Computed values

Compound & Space group & System & Method & Lowest q = 0 optical phonon frequency ν_opt (minus sign if imaginary) [cm^-1] & Relative permittivity εr (electronic contribution, averaged over directions) & Polarization-averaged long-wavelength refractive index \\
\hline
Rb2KTlI4 & P2/m & +2.4% uniaxial strain along [100], other dimensions held & PBEsol & 23.31 & 3.409 & 1.847 \\